DFT results

## CCHCHCHCCHC* → CCHCHCHC* + CHC* on Ni(111)
rev-vdW-DF2 results
remark: not checked against measurements
ΔrE for separately adsorbed species: -0.25 eV